DFT results

formula  system  method  remark  principal ²⁷Al hyperfine coupling of smallest magnitude [MHz]  intermediate-magnitude principal component of A(²⁷Al) [MHz]  largest-magnitude principal component of A(²⁷Al) [MHz]
wurtzite AlN  complex of germanium replacing aluminum and the nitrogen vacancy (GeAl–VN), charge -1, spin 1/2, about Cs symmetry, nucleus: Al with 3 N at 1.94 to 1.98 Å, with the most spin  HSE06  this charge is never the stable one; the isotropic part lacks core polarization  25.5  36.8  56.7